DFT results

GaSn4Sb5 in R3m; r²SCAN+rVV10; average electron effective mass 0.51 m₀
monoclinic LaMoO4F in P21/c, No. 14; r2SCAN meta-GGA; average electron effective mass 4.30 m₀
monoclinic CaSnGeO5 in C2/c, No. 15; r2SCAN meta-GGA; average electron effective mass 0.37 m₀
Cs2BaPbF6 in Fm-3m; r2SCAN meta-GGA; average electron effective mass 0.94 m₀
tetragonal Rb2CaFeF6 in I4/mmm, No. 139; r²SCAN+U; average electron effective mass 2.10 m₀
tetragonal Sr2ScHO3 in P4/nmm, No. 129; r2SCAN meta-GGA; average electron effective mass 2.80 m₀
orthorhombic Ba2Y3Si2O8F5 in Pba2, No. 32; r2SCAN meta-GGA; average electron effective mass 0.59 m₀
rhombohedral Li4Ho3SbSe8 in R-3m, No. 166; r2SCAN meta-GGA; average electron effective mass 0.56 m₀
triclinic SrHf7O15 in P1, No. 1; r2SCAN meta-GGA; average electron effective mass 5.90 m₀
trigonal Cs3Tl(SeO4)2 in P-3m1, No. 164; r2SCAN meta-GGA; average electron effective mass 0.58 m₀
monoclinic V2O3(SeO3)2 in P21/c, No. 14; r2SCAN meta-GGA; average electron effective mass 8.90 m₀
monoclinic Yb2SiS4 in P21/m, No. 11; r2SCAN meta-GGA; average electron effective mass 0.50 m₀